formula	symmetry	theory	remark	incompressibility [GPa]
WSi	P213	PBEsol	-	252
tetragonal BaRuIrGe2	I-4m2	HSE06	-	75
MgZnY4O8	F-43m	PBEsol	-	126
hexagonal SrPdCu4	P-6m2	PBEsol	-	105
orthorhombic NbNi	Cmcm	PBEsol	-	206
HgAt2	P42/nmc	rVV10	-	18
HfZrN2	P63/mmc	PBEsol	-	270
Al2TaNbO8	Imm2	PBEsol0+SOC	-	246
hexagonal YMnPb	P63/mmc	HSE06	-	59
HfRuSn	F-43m	HSE06	-	146
cubic HfAuZnIn	F-43m	PBEsol	-	123
hexagonal ZrNi2Ag3	P6/mmm	PBEsol	-	145
AgHg2GaTe4	I-42m	MACE-MPA-0 (machine-learned potential)	-	35
orthorhombic FeMn2Pt2Ni4	Immm	MACE-MPA-0 (machine-learned potential)	not the ground state	172
tetragonal CaAlYZn	P4mm	PET-OMat-S (machine-learned potential)	-	47
rhombohedral InAsO2	R-3m	PBEsol	-	131